Simulation summary

C11H24Cl6Ga2Te2 (space group P-1) by PET-MAD-S 1.6+D3(BJ) (machine-learned potential) → energy of formation -0.37 eV per atom